Compound	System	Theory	Remark	Result
(111) face of bare rhodium	ordered monolayer of the amine C6H7N (R-NH2 → RNH2*, R = phenyl), 4.6 molecules per nm², 2 per cell	r2SCAN+rVV10 on rev-vdW-DF2 geometries	this kind of calculation missed its lab check; such changes were mostly too negative; not every molecule is bonded to the surface	ΔWF upon coating -1.87 eV
(111) face of bare aluminum	ordered monolayer of the carboxylic acid C19H38O2 (R-COOH → RCOO* + ½ H2, R = octadecyl), 4.15 molecules per nm², 2 per cell	rev-vdW-DF2	this kind of calculation missed its lab check; such changes were mostly too negative; a thicker slab binds a little more weakly	ΔWF upon coating -1.58 eV
clean GaN(10-10) surface	ordered monolayer of the carboxylic acid C5H10O2 (R-COOH → RCOO* + H*, R = butyl, H* on a surface anion), 3.04 molecules per nm², 1 per cell	optB88-vdW on rev-vdW-DF2 geometries	this kind of calculation missed its lab check; such changes were mostly too negative	change in work function after coating, taken as the vacuum-level step with band bending neglected -1.36 eV
(111) face of bare iridium	ordered monolayer of the thiol C11H22S (R-SH → RS* + ½ H2, R = undec-10-enyl), 4.49 molecules per nm², 2 per cell	rev-vdW-DF2	this kind of calculation missed its lab check; such changes were mostly too negative	ΔWF upon coating -1.80 eV
hydroxylated wurtzite ZnO(0001), with 5.6 bridging OH per nm²	ordered monolayer of the aminosilane C10H17NSi (O-H* + R-SiMe2(NMe2) → O-SiMe2R* + HNMe2, R = phenyl), 2.77 molecules per nm², 2 per cell	r2SCAN+rVV10 on rev-vdW-DF2 geometries	this kind of calculation missed its lab check; the polar slab has an unscreened field; such changes were mostly too negative; includes a rearrangement of the surface	change in work function after coating, taken as the vacuum-level step with band bending neglected 1.26 eV
(111) face of bare palladium	ordered monolayer of the phosphonic acid C4H11O3P (R-PO(OH)2 → RPO3H* + ½ H2, R = butyl), 3.81 molecules per nm², 1 per cell	optB88-vdW on rev-vdW-DF2 geometries	this kind of calculation missed its lab check; r2SCAN+rVV10's magnetism here may be an artefact; such changes were mostly too negative; noisy by about 0.05 eV	ΔWF upon coating -1.18 eV
bare Cu(100)	ordered monolayer of the phosphonic acid C12H11O3P (R-PO(OH)2 → RPO3H* + ½ H2, R = biphenyl-4-yl), 3.94 molecules per nm², 2 per cell	BEEF-vdW on rev-vdW-DF2 geometries	this kind of calculation missed its lab check; such changes were mostly too negative	ΔWF upon coating -1.18 eV
clean RuO2(110) surface	ordered monolayer of the phosphonic acid C6H7O3P (R-PO(OH)2 → RPO3H* + H*, R = phenyl, H* on a surface anion), 5.1 molecules per nm², 2 per cell	BEEF-vdW on rev-vdW-DF2 geometries	this kind of calculation missed its lab check; r2SCAN+rVV10's magnetism here may be an artefact; such changes were mostly too negative; not every molecule is bonded to the surface; protons moved, so the layer isn't quite the equation's product; without spin, though the layer may be magnetic	ΔWF upon coating -1.13 eV
adsorbate-free anatase TiO2(101)	ordered monolayer of the sulfonic acid C10H5F17O3S (R-SO3H → RSO3* + H*, R = 1H,1H,2H,2H-perfluorodecyl, H* on a surface anion), 2.58 molecules per nm², 1 per cell	optB88-vdW on rev-vdW-DF2 geometries	this kind of calculation missed its lab check; such changes were mostly too negative	change in work function after coating, taken as the vacuum-level step with band bending neglected 0.06 eV
clean NiAl(110) surface	ordered monolayer of the carboxylic acid C9H18O2 (R-COOH → RCOO* + ½ H2, R = octyl), 4.33 molecules per nm², 1 per cell	rev-vdW-DF2	this kind of calculation missed its lab check; such changes were mostly too negative	ΔWF upon coating -1.82 eV
bare β-Mo2N(001)	ordered monolayer of the carboxylic acid C9H18O2 (R-COOH → RCOO* + ½ H2, R = octyl), 5.54 molecules per nm², 1 per cell	optB88-vdW on rev-vdW-DF2 geometries	this kind of calculation missed its lab check; r2SCAN+rVV10's magnetism here may be an artefact; such changes were mostly too negative; noisy by about 0.05 eV	ΔWF upon coating -0.96 eV
clean Ta-terminated θ-TaN(0001)	ordered monolayer of the amine C8H19N (R-NH2 → RNH2*, R = octyl), 4.48 molecules per nm², 1 per cell	rev-vdW-DF2	this kind of calculation missed its lab check; such changes were mostly too negative	ΔWF upon coating -2.83 eV
clean rutile SnO2(110)	ordered monolayer of the carboxylic acid C13H23F3O2 (R-COOH → RCOO* + H*, R = 12,12,12-trifluorododecyl, H* on a surface anion), 4.66 molecules per nm², 2 per cell	r2SCAN+rVV10 on rev-vdW-DF2 geometries	this kind of calculation missed its lab check; sensitive to the slab's thickness; such changes were mostly too negative; not every molecule is bonded to the surface; protons moved, so the layer isn't quite the equation's product	change in work function after coating, taken as the vacuum-level step with band bending neglected -0.41 eV
pristine (001) facet of monoclinic-phase WO3	ordered monolayer of the thiol C7H8S (R-SH → RS* + H*, R = benzyl, H* on a surface anion), 3.69 molecules per nm², 2 per cell	r2SCAN+rVV10 on rev-vdW-DF2 geometries	this kind of calculation missed its lab check; such changes were mostly too negative; protons moved, so the layer isn't quite the equation's product	change in work function after coating, taken as the vacuum-level step with band bending neglected -2.03 eV
bare RuAl(110)	ordered monolayer of the alkyne C6H10 (R-C≡CH → RCC* + ½ H2, R = butyl), 3.99 molecules per nm², 1 per cell	rev-vdW-DF2	this kind of calculation missed its lab check; r2SCAN+rVV10's magnetism here may be an artefact; such changes were mostly too negative	ΔWF upon coating -0.76 eV
(111) face of bare platinum	ordered monolayer of the phosphonic acid C6H7O3P (R-PO(OH)2 → RPO3* + H2, R = phenyl), 4.28 molecules per nm², 2 per cell	optB88-vdW on rev-vdW-DF2 geometries	this kind of calculation missed its lab check; such changes were mostly too negative; noisy by about 0.05 eV	ΔWF upon coating -1.75 eV